Calculated properties

compound	symmetry	system	functional	remark	result
cubic Y$_2$O$_3$	No. 206	complex formed by a hafnium dopant on an yttrium site and a nitrogen dopant on an oxygen site, +1 charge state, spin-1/2, at the Y site with 6 O neighbors at an average distance of 2.28 Å, near-C1 symmetry	PBEsol on HSE06 geometries	-	summed spin population Σρ(Hf) -0.01 electrons; summed spin population Σρ(N) 0.77 electrons; summed spin population Σρ(O) 0.22 electrons; summed spin population Σρ(Y) 0.03 electrons
CH$_3$O(ads) on Cl-precovered Rh(211) with an Cl areal density of 5.6 × 10^14 cm⁻²	-	in-plane cell area 1.07 nm²	rev-vdW-DF2	-	net Bader charge of the adsorbate -0.35 e; work function shift upon adsorption -0.32 eV; highest harmonic wavenumber of the adsorbate 3000 cm⁻¹
short-circuited metal-ferroelectric-metal capacitor with (001)-oriented Pca21 HfO$_2$ and RhAl(110) electrodes	-	8 cation planes thick, CsCl-type RhAl strained to fit the film, abrupt single-domain model, polarization counted from cubic fluorite, polarized from bottom to top, with one O moved from the film's outermost layer into the electrode at the bottom interface, one per 79 Å², neutral cell	r²SCAN+rVV10	not checked against measurements; an electrode reconstructed	defect-to-bottom-electrode electron transfer (Bader, electrode atoms only) -0.56; ΔN$_e$ (Bader, defect to top electrode's own atoms) -0.07; Bader charge on the moved O atom -1.52 e; depth of the relocated O measured from the electrode's first metal plane into the electrode 1.03 Å
wurtzite GaN	No. 186	complex formed by a fluorine dopant on a nitrogen site and a germanium dopant on a gallium site, spin state with total moment 1 μB for defect charge +2 and 0 μB for defect charge +1	HSE06 + one-dimensional multiphonon theory	one charge is never the lowest (negative U); the pair isn't bound at some charges; from an extrapolated curve; such values missed their lab check badly, and real capture can be far faster	direct non-radiative multiphonon capture cross-section for electrons at 300 K, defect initially in charge state +2 1.4e-14 cm²; direct non-radiative multiphonon capture cross-section for electrons at 150 K, defect initially in charge state +2 8.4e-15 cm²; direct non-radiative multiphonon capture cross-section for electrons at 450 K, defect initially in charge state +2 2.4e-14 cm²; direct multiphonon rate coefficient for electron capture at T = 300 K into the defect with initial charge q = +2 3.6e-07 cm³/s; E$_a$ of the electron capture cross section around 300 K, defect initially in charge state +2 0.03 eV
monoclinic HfO$_2$	-	complex formed by a calcium dopant on a hafnium site and a sulfur dopant on an oxygen site, charge -1, spin 1/2, on the O site with 3 Hf at a mean 2.08 Å, about C1 symmetry, nucleus: O with 3 Hf at 2.08 to 2.15 Å, 2.57 Å from the atom with the most spin	r²SCAN on HSE06 geometries	this charge is never the stable one; in a test radical the isotropic part was over 25% off the all-electron value	a$_{iso}$(¹⁷O) -8.59 MHz; electron–nuclear dipolar coupling constant T for ¹⁷O (A∥ = A$_{iso}$ + 2T) -5.66 MHz
am-InGaZnO$_4$	-	O atom (bonded to 1 In, 1 Ga and 1 Zn; 3.06 Å from the defect) at an O vacancy with one H 3.5 Å away (charge -1; as H on metal; the missing O was bonded to 3 In and 1 Ga; the metals nearest to the vacant site are In at 1.6 Å, In at 1.8 Å, In at 2.2 Å, Zn at 3.5 Å and Ga at 3.6 Å)	r2SCAN	not checked against measurements; a learned potential made the glass; metals trap two of the electrons, and in HSE06 such forms are almost never as stable as charge +1; without the cell's charged background, about 0.2 eV higher per unit of positive charge; with the core hole its sign may differ	O 1s binding energy shift in the initial-state approximation, relative to the O mean in the pristine film -0.04 eV; initial-state O 1s core-level binding energy shift relative to the same atom in the defect-free structure 0.15 eV
rutile TiO2 with 1 In for Ti and 1 interstitial Li in 16 formula units	-	lowest arrangement found, stress-free, space group P1, the ideal rutile cell's axes a ≤ b	PBEsol	not checked against measurements; the rutile cell can't hold a distortion that may lower it	a-axis length 4.613 Å; cell parameter along the b axis 4.677 Å; unit-cell dimension c 2.955 Å; volume per formula unit 31.88 Å³; maximum deviation of the cell angles from 90° 0.1 °
Ge(001) 2×1 surface without co-adsorbates	-	reaction SiH2CH3* → SiH(CH3)* + H* (decomposition of an adsorbed fragment; the group's H moves to a surface Ge atom that is bonded to its site, and its Si atom bonds to a surface Ge atom that is bonded to its site) at neighbouring atoms of two dimers in one row (Ge-SiH2CH3 and Ge-H), A = 2.56 nm² per surface cell	transition-state theory on rev-vdW-DF2//r²SCAN+rVV10	r2SCAN+rVV10 missed its lab check on barriers; a state with two lone dangling bonds may have a lower, spin-polarized form; the reference surface relaxed to a lower form	log10 of the rate constant in s⁻¹ at 300 °C 7.4; log10 of the rate constant in s⁻¹ at 400 °C 8.1; log10 of the rate constant in s⁻¹ at 500 °C 8.7
WCl$_6$(g) + 3 H$_2$O(g) → W(s) + 3/2 O$_2$(g) + 6 HCl(g)	-	-	ωB97M-V with measured sublimation enthalpies	this method missed its lab check	ΔH(298 K) of reaction 6.91 eV
bare β-Si3N4(0001)	-	surface Si atom (bonded to 3 N, and to O of the adsorbate; 0.2 Å below the adsorbate-free surface's top heavy atom) beside intact adsorbed N2O, coverage 0.67 per nm²	HSE06 ΔSCF on r²SCAN+rVV10 geometries	its lab check passed, but had no case like this; the surface is metastable, as it has a lower form	BE(Si 2p3/2) relative to E$_{vac}$ of the surface prior to adsorption (single-line experimental calibration) 108.27 eV; ΔE$_B$(Si 2p3/2) relative to the substrate line 1.45 eV
the reaction Ir(CH2CHCHCH2)(Cp)* + O* → Ir(CH2CHCHCH2)* + cyclo[CH(O)CHCHCHCH]* on Ir(211)	-	-	r²SCAN+rVV10//rev-vdW-DF2	the same calculation in rev-vdW-DF2 missed its lab check; the path may rise further; a lower minimum lies just before the saddle; only an estimate, as no saddle converged	E$_a$ relative to separately adsorbed reactants 2.40 eV
gaseous CoCp(C2H4)	-	name: (cyclopentadienyl)(ethylene)cobalt	binary-encounter-Bethe (BEB) theory on G0W0 levels//ωB97X-D3(BJ)	not checked against measurements	total EI cross section (50 eV) 20.3 Å²; total EI cross section (70 eV) 21.7 Å²; total EI cross section (100 eV) 21.5 Å²; total EI cross section (200 eV) 17.8 Å²; total EI cross section (500 eV) 10.9 Å²; total EI cross section (1000 eV) 6.76 Å²
first transition state in the aqueous cleavage of the Si-O bond of SiF3-OZr(OH)3 (a cluster model of a silicate of Zr) by F⁻	-	3 further explicit waters, etchant at 1 mol/L, associative path; at this point: Si-F forms	B3LYP-D4/C-PCM	-	internuclear distance of the scissile Si–O bond to the leaving group 1.574 Å; magnitude of the imaginary frequency ν‡ 105 cm⁻¹; d(Si–F) of the forming bond 2.355 Å; forming bond–leaving group bond angle 84 °
post-reaction complex of the ligand exchange HfH$_3$F + SiH$_4$ → HfH$_4$ + SiH$_3$F in the gas phase	-	2S+1 = 1	ωB97M-V//ωB97X-D3(BJ)	not checked against measurements	enthalpy at 298 K with respect to the infinitely separated reactants 78.6 kJ mol⁻¹
bare α-Al2O3(0001)	-	surface Al atom (bonded to 3 O, and to F of the adsorbate; 0.2 Å above the adsorbate-free surface's top heavy atom) beside intact adsorbed CH2F2, coverage 0.73 per nm²	HSE06 ΔSCF on r²SCAN+rVV10 geometries	its lab check passed, but had no case like this	ΔE$_B$(Al 2p3/2) relative to the substrate line 0.34 eV
an As dangling bond (backed by three Ga) with added Cl near the interface of HfO2 on GaAs(110)	-	1.1 Å into the GaAs from interface 2, the lower (110) face of GaAs against HfO2	r2SCAN	one site in one model; shallow levels aren't counted; a lower structure may be missing; the passivant doesn't stay bonded at the defect; the defect moves or rebonds away from this site; its depth differs with its charge	q(E$_F$ = E$_{VBM}$), GaAs -1 e; stable charge q at the GaAs conduction-band edge Fermi level position -2 e
α-quartz SiO$_2$(0001) with a geminal silanol density of 9.7 nm⁻²	-	Cl atom (bonded to Si; one of 2 alike) of intact adsorbed SiCl2, areal coverage of 0.70 per square nanometer	HSE06 ΔSCF on r²SCAN+rVV10 geometries	not checked against measurements	chemical shift ΔE$_b$ of the chlorine 2p3/2 binding energy relative to chlorine bonded to silicon in SiCl$_2$ vapour -1.61 eV
clean wz-ZnO(10$\bar{1}$0) surface	-	ordered monolayer of the alcohol C4H10O (R-OH → RO* + H*, R = butyl, H* on a surface anion), coverage 4.47 molecules nm⁻², 3 per surface cell	BEEF-vdW on rev-vdW-DF2 geometries	this kind of calculation missed its lab check; such changes were mostly too negative; protons moved, so the layer isn't quite the equation's product	ΔΦ (vacuum level shift, no band bending) -1.16 eV
the reactant complex of the gas-phase reaction Ru(C2H5)Cp(CO)2 + Si(CH3)(OSiH3)3 → Ru(CH3)Cp(CO)2 + Si(OSiH3)3(CH2CH3)	-	singlet; second reactant: a molecular model of a methyl; surface modeled: a low-k organosilicate	PW6B95-D3(BJ)//ωB97X-D3(BJ)	not checked against measurements	enthalpy at 298 K with respect to the infinitely separated reactants -24.9 kJ mol⁻¹
bulk solid phase of NiF$_2$	P42/mnm	etch reaction NiF2(s) + 2 pyridine(g) → NiF2(py)2(g) (py = pyridine)	HSE06-D3(BJ)//r²SCAN+rVV10	only r2SCAN+rVV10 has a lab check's verdict; a structure isn't fully relaxed; another spin state is close in energy	overall reaction energy, normalized per atom removed 0.73 eV
bixbyite In$_2$O$_3$	No. 206	complex formed by a hafnium dopant on an indium site and a nitrogen dopant on an oxygen site, most stable configuration of each charge state	r2SCAN	the pair may not be bound; the supercell may bias an open shell's anisotropy; not checked against measurements	min. slope of formation energy vs. (001) biaxial tensile strain across orientational variants of the defect, q = +1, E$_F$ = VBM -39 meV/%; biaxial strain coefficient of the defect formation energy ((001) plane, tensile positive), highest value over all orientations, charge state +1, Fermi energy at the valence-band edge -1 meV/%; minimum ∂E$_{form}$/∂ε over orientations, uniaxial tension along [110] with lateral relaxation, charge state +1, Fermi level at E$_v$ -23 meV/%; maximum strain derivative of the defect formation energy over orientations, uniaxial tension along [110], charge state +1, Fermi level at the VBM 2 meV/%
bare molybdenum (110) substrate	-	band of the symmetric Si-C stretch of CH3 bonded to Mo and Si (one mode per cell) at the reacting site after the step SiHMe3 → SiMe3* + H*, in-plane cell area of 1.1 nm²	PBEsol	not checked against measurements; the product may have lower forms	surface-normal component of the infrared intensity per cell 2.5 km/mol
gas-phase abstraction SiH(N(CH3)2)3 + O → Si(N(CH3)2)3 + OH	-	-	ωB97M-V//ωB97X-D3(BJ)	-	Δ$_r$H(298 K) -28.8 kJ mol⁻¹; Gibbs free energy of the products relative to the reactants at 100 °C and 1 bar -44.6 kJ mol⁻¹; Gibbs free energy of the products relative to the reactants at 200 °C and 1 bar -48.6 kJ mol⁻¹; Gibbs free energy of the products relative to the reactants at 300 °C and 1 bar -52.5 kJ mol⁻¹; Gibbs free energy of the products relative to the reactants at 400 °C and 1 bar -56.4 kJ mol⁻¹
Be at the coincidence interface of Cu(111) with N-terminated TiN(111)	-	one solute atom per 0.66 nm², matched at 4:3 surface cells, rotated by 30°, TiN strained by -2.4% and -2.4%	r2SCAN	not checked against measurements; an idealized interface, with no sites tried inside the TiN	E$_{seg}$,min (from a bulk Cu substitutional site, negative if bound) -0.91 eV